Simulation summary

Within r2SCAN+rVV10, a single rhodium adatom on the (110) surface of tungsten with half a monolayer of oxygen ordered (2×1) in threefold hollow sites (adsorbate–surface reactions permitted) (remark: this method missed its lab check; it reacts with the surface, and a lower structure may well be missing) is found to have a binding energy against the free atom (positive if bound) of 5.13 eV.

Within r2SCAN+rVV10, a single Ti adatom on θ-TaN(0001), with a full layer of NH in the places of the next N (adsorbate–surface reactions permitted) (remark: this method missed its lab check; it reacts with the surface, and a lower structure may well be missing; the program warned about an electronic state; the slab's magnetism may be an artefact; an idealized termination) is found to have a binding energy against the free atom (positive if bound) of 6.57 eV.

an isolated Au adatom on clean β-Si3N4(0001) (prior to any reaction with the substrate) was studied in rev-vdW-DF2 (remark: the same calculation in r2SCAN+rVV10 missed its lab check; the surface is metastable, as it has a lower form), where its binding energy against the free atom (positive if bound) equals 2.47 eV.

Within RPBE, an isolated Ag atom on TiN(111) precovered with 1 ML of NH at the next-layer N positions (prior to any reaction with the substrate) (remark: the same calculation in r2SCAN+rVV10 missed its lab check; an idealized termination) is found to have a binding energy against the free atom (positive if bound) of 0.33 eV.